Calculated properties

VFeNi2 (space group P4/mmm), -0.5% biaxial strain in the (001) plane by PBEsol+DMFT -> largest persistent d-electron local moment in the paramagnet 0.608 μB, largest instantaneous d-electron local moment 1.882 μB, quasiparticle mass enhancement 1.666